Computed values

Q: What does LAK on r2SCAN geometries give for an O vacancy (charge +1; the missing O was bonded to 2 In and 1 Ga; nearest metals Ga at 1.7 Å, In at 2.3 Å, In at 2.3 Å, Ga at 3.3 Å and Zn at 3.3 Å) in underdense amorphous InGaZnO4 of density 4.75 g/cm³ (remark: not checked against measurements; a learned potential made the glass; this form is never the stable one in HSE06)?
A: The rms width of the whole ESR spectrum from In, Ga and H hyperfine coupling is 92.6 mT, the RMS field spread σB of the whole In, Ga and H EPR hyperfine pattern about its center of gravity (largest single-nucleus contribution excluded) is 43.1 mT and the spin participation number divided by the number of atoms in the cell (N ≈ 170) is 0.046.